Computed values

- tetragonal Ni$_9$In$_2$Sn [P4/mmm], Zn substituting for Ni (site 1 of 4), on 1 of 36 sublattice sites: SOGGA mean density of states in a window of roughly ±0.4 eV centred on E$_F$ 1.167 states/eV per atom, total spin magnetic moment of the cell 0.004 μB, largest single-site spin moment (m$_{max}$) 0.000 μB
- tetragonal Ti$_2$PdIn [P4/mmm], neutral vacancy on the Pd sublattice, 32-atom supercell: r2SCAN mean density of states in a window of roughly ±0.4 eV centred on E$_F$ 1.135 states/eV per atom
- MgRh2Zn3Si2 [P3m1], Ge substituting for Si (site 1 of 2), 1 in 8: r2SCAN mean density of states in a window of roughly ±0.4 eV centred on E$_F$ 0.195 states/eV per atom
- monoclinic La$_4$Pd$_3$PtSi$_4$ [C2]: r2SCAN mean density of states in a window of roughly ±0.4 eV centred on E$_F$ 0.597 states/eV per atom, mixing energy relative to LaPdSi and LaPtSi in the I41md structure -1.867 meV per atom
- monoclinic CaRuZn [C2/m], Zr substituting for Ca, on 1 of 12 sublattice sites: r2SCAN mean density of states in a window of roughly ±0.4 eV centred on E$_F$ 0.627 states/eV per atom
- trigonal Sr$_3$ZrAl$_2$O$_9$ [P$\bar{3}$m1]: rev-vdW-DF2 mean density of states in a window of roughly ±0.4 eV centred on E$_F$ 0.542 states/eV per atom
- trigonal NbS (niobium(II) sulfide) [P3m1], Hf substituting for Nb, on 1 of 18 sublattice sites: HSE06 mean density of states in a window of roughly ±0.4 eV centred on E$_F$ 0.484 states/eV per atom
- cubic V$_6$SnGe [Pm$\bar{3}$], Si substituting for Ge, on 1 of 4 sublattice sites: r2SCAN mean density of states in a window of roughly ±0.4 eV centred on E$_F$ 1.225 states/eV per atom